polar orthorhombic (Pca21) Hf0.5Zr0.5O2 with Zn on 6.25% of the cation sites and compensating vacancies on 3.12% of the O sites, σ = 0, one Hf15Zr15Zn2O62 SQS supercell, coherent polarization reversal with polar/spacer layer exchange by DFT (r2SCAN) (remark: not checked against measurements) → switching barrier 48.8 meV per formula unit, energy of the reversed state relative to the start, with the dopants left in place 36.0 meV per formula unit, spontaneous polarization (half the charge switched along c) 43.0 μC/cm²
wurtzite AlN with Er on 4.17% of the cation sites, stress-free, one quasi-random Al46Er2N48 cell, lowest unconstrained path found for polarization reversal in 48 formula units by DFT (LDA) (remark: not checked against measurements) → switching barrier 86.3 meV per formula unit